First-principles data

GeSSe, two-dimensional (2D) nanosheet; MACE-MPA-0 (machine-learned potential); mean in-plane Young's modulus of the sheet: 53.83 N/m
Pb2SSe, sheet; PBEsol (remark: doubtful); mean in-plane Young's modulus of the sheet: 44.79 N/m